{"formula": "InGaZnO4 (amorphous, low density, 4.75 g/cm³)", "case": "O atom (bonded to 1 Ga and 2 Zn; 3.97 Å from the defect) at interstitial H (charge +1; as a hydroxyl; nearest metals Ga at 2.4 Å, Zn at 2.6 Å, Ga at 3.2 Å, In at 3.2 Å and Ga at 3.4 Å)", "xc": "r2SCAN", "remark": "such values missed their lab check; a learned potential made the glass; includes a lasting rearrangement of the glass", "¹⁷O QCC (C_Q) [MHz]": 4.64, "η (EFG)": 0.33}
{"formula": "the aqueous cleavage of the Ge-H bond of Ge(GeH3)2(OH)-H (a cluster model of germanium) by F⁻", "case": "3 further explicit waters, etchant at 1 mol/L, direct path with no adduct", "xc": "PBE0-D3(BJ)/SMD//B3LYP-D4", "remark": "this method missed its lab check; the change with temperature is unreliable; rough, as its top isn't a saddle; ωB97M-V's barriers for Ge and SiGe are far above those from measured etch rates", "lg(k/s⁻¹) per bond from Eyring theory at 80 °C and c(etchant) = 1 mol/L": -10.3}
{"formula": "gaseous BCl2(NCO)", "case": "name: dichloro(isocyanato)borane", "xc": "ωB97M-V//ωB97X-D3(BJ)", "contribution of boron 2p atomic orbitals to the molecular orbital holding the excess electron in the relaxed anion [%]": 41, "contribution of chlorine 3p atomic orbitals to the molecular orbital holding the excess electron in the relaxed anion [%]": 17, "contribution of boron 2s atomic orbitals to the molecular orbital holding the excess electron in the relaxed anion [%]": 15, "contribution of carbon 2p atomic orbitals to the molecular orbital holding the excess electron in the relaxed anion [%]": 7, "contribution of oxygen 2p atomic orbitals to the molecular orbital holding the excess electron in the relaxed anion [%]": 4, "proportion of the additional electron's orbital in the relaxed negative ion not described by the free atoms' occupied shells [%]": 13}
{"formula": "gas-phase dissociative electron attachment e⁻ + Al(iPr) → Al⁻ + iPr", "xc": "CCSD(T)//ωB97X-D3(BJ)", "remark": "not checked against measurements", "thermodynamic threshold energy at 0 K [eV]": 2.16}
{"formula": "PtIn2", "sg": "Fm-3m", "xc": "r2SCAN+SOC", "remark": "not checked against measurements", "G/A (ballistic) across (001) [×10¹⁵ S/m²]": 0.767, "G/A (ballistic) across (110) [×10¹⁵ S/m²]": 0.743, "G/A (ballistic) across (111) [×10¹⁵ S/m²]": 0.781, "direction-averaged specific Sharvin conductance [×10¹⁵ S/m²]": 0.764}
{"formula": "β-Si3N4(0001) surface with OH and NH densities of 6.0 and 6.0 nm⁻², respectively", "case": "tricarbonyl(cycloheptatriene)molybdenum adsorbed, surface cell area 1.50 nm²", "xc": "r2SCAN+rVV10", "remark": "the slab has a lower form", "shortest distance from the molecule's O to the surface's H [Å]": 1.98, "Q_Bader(adsorbate) [e]": 0.00}
{"formula": "monoclinic HfO2", "sg": "P2_1/c, #14", "case": "Sn-H pair (Sn(Hf)–H(i)), q = -1, point group C1", "xc": "RPBE at r2SCAN's lattice", "average H–Hf bond length over 2 bonds to the defect H [Å]": 2.027}
{"formula": "gaseous Co(EtCp)2", "case": "name: bis(ethylcyclopentadienyl)cobalt", "xc": "ωB97X-D3(BJ)", "zero-point energy [eV]": 7.699}
{"formula": "SiO2 glass", "case": "one CH4 molecule, in the ring of 8 Si and 8 O forming one cell's limiting constriction, whose centre lies 2.02 Å from the nearest atom of the undistorted network, shortest contact 2.14 Å for H···O", "xc": "r2SCAN on r2SCAN+rVV10 geometries", "remark": "not checked against measurements; a learned potential made the glass", "percolation barrier for permeation through the glass, measured from the free gas [eV]": 1.71, "diffusion barrier (highest point on the lowest-barrier path through the glass, relative to the lowest-energy site) [eV]": 1.79}
{"formula": "clean (110) facet of W", "case": "reaction MoCl5 → MoCl5* (between the inhibitors) at a full inhibitor layer of iodoethane (bound by EtI → C2H4* + I* + ½ H2; 2.7 per nm²), 1.48 nm² slab cell, gas phase at 10 Pa", "xc": "transition-state theory on optB88-vdW//r2SCAN+rVV10", "remark": "not checked against measurements; from a constrained structure, not a true saddle; the inhibitors move aside, over an unknown barrier; the top may be a constrained point on the way into the layer; with estimated vibrations", "log10(k_rev/s⁻¹) at 400 °C": 7.8}
{"formula": "Sn-substituted GaN (P63mc, Ga-site dopant fraction 1.39%, dopant density 6.1×10²⁰ cm⁻³)", "case": "periodic neutral impurities, r2SCAN lattice of the undoped host, spin-orbit coupling neglected", "xc": "r2SCAN", "remark": "not checked against measurements", "rigid-band Fermi level above the CBM of the pristine host at the same electron density [eV]": 0.968, "D(E_F) for rigid bands of the pure host at matched electron density [per eV per cm³]": 1.3e+21}
{"formula": "hydrogenated amorphous silicon carbonitride (SiCN:H) with 39% H (modelled as Si36N22C28H54)", "case": "one NO molecule, at one cell's bottleneck, centred 1.95 Å from the nearest atom of the undisturbed glass, closest contact N to H 2.12 Å", "xc": "rev-vdW-DF2 on r2SCAN+rVV10 geometries", "remark": "not checked against measurements; the glass is a bond-switching model; the search can miss sites where the gas takes an electron or reacts", "percolation barrier for permeation through the glass, measured from the free gas [eV]": 0.26, "diffusion barrier (highest point on the lowest-barrier path through the glass, relative to the lowest-energy site) [eV]": 0.55}
{"formula": "Ti5Si3", "sg": "P6_3/mcm, #193", "case": "Co substitutional on Si (CoSi)", "xc": "r2SCAN", "remark": "not checked against measurements", "dissolution energy of Co with elemental bulk Co and Si as reference states [eV]": 2.22}
{"formula": "anatase TiO2", "case": "Y substitutional on Ti (YTi), charge +1, spin 1, about D2d symmetry, nucleus: O with 3 Ti at 1.92 to 1.99 Å, 2.68 Å from the atom with the most spin, mean of 8 alike", "xc": "HSE06", "remark": "a lower, rearranged state exists", "a_iso(¹⁷O) [MHz]": -4.78, "¹⁷O dipolar hyperfine coupling T (A∥ = a_iso + 2T) [MHz]": -3.15, "Voronoi spin population of the atom [electrons]": 0.035, "l = 0 projected spin population in the atom's PAW sphere [electrons]": 0.001, "N_p↑ − N_p↓ in the atom's PAW sphere [electrons]": 0.032}
{"formula": "Rh2Si", "sg": "Pnma", "case": "(001) surface, outer planes as cut: Rh/Si/Rh/Rh at depths of 0.0/0.3/0.9/1.7 Å, axes: 5.5 × 3.9 × 7.4 Å", "xc": "RPBE//rev-vdW-DF2", "remark": "not checked against measurements", "surface energy σ [J m⁻²]": 1.9}
{"formula": "bare TiN(100) slab", "case": "reaction MoO2Cl2 → MoO2Cl* + Cl* at a full inhibitor layer of butylamine (bound by BuNH2 → C4H10N* + ½ H2; 5.6 per nm²), surface cell area 1.78 nm²", "xc": "rev-vdW-DF2//r2SCAN+rVV10", "remark": "not checked against measurements; from a constrained structure, not a true saddle; the inhibitors move aside, over an unknown barrier; the top may be a constrained point on the way into the layer", "transition-state level, with the zero of energy at the separated reactants [eV]": 0.15, "E_TS(inhibited) − E_TS(uninhibited), each at its best site [eV]": 3.40}